Calculated properties

Ta7Co6 mu phase, under biaxial strain of -1% in the (0001) plane by EAM (force field) → energy relative to the unstrained structure 2.594 meV atom⁻¹, direction-averaged in-plane stress σ_ip (positive for tension) -2.899 GPa
Zr3CrSe6 (#148) by PBEsol+SOC → calculated energy band gap 0.00 eV